Computed values

Compound, System, Theory, Average volume per atom [Å3/atom]
CsCl-type RhAl, P = 1.5 GPa, r2SCAN, 13.1